DFT results

Ti3GeO8 (space group Cmmm) by r2SCAN+U+rVV10 -> theoretical density 4.71 g/cm3, E_hull (compound itself excluded from the hull) 23 meV per atom
Mg5Cd6 (space group No. 65) by r2SCAN -> mean atomic volume 21.6 Å³/atom
Pt2PdSi (space group No. 63) by isotropic Eliashberg theory in r2SCAN -> isotropic Eliashberg T_c (r2SCAN) 0.2 K
Sc7Ga2Te2 (space group No. 44), wavelength: 633, thickness: 10 by PBEsol -> b* 6, CIE 1976 a,b chroma 7, solar absorptance of a flat surface 51 %, light transmittance τ_v of a layer of thickness 10 nm under daylight illumination 34 %, photon-energy span of the hyperbolic band 0.00 eV, polarization contrast in reflectance at 633 nm 3 points